DFT results

* clinopyroxene CaNiGe2O6: HSE free path beyond which half of the heat is carried at 300 K by the Boltzmann equation in HSE06 20.6 nm, share of the heat-carrying phonons' scattering that is by four-phonon collisions at 300 K by the Boltzmann equation in HSE06 8.3 %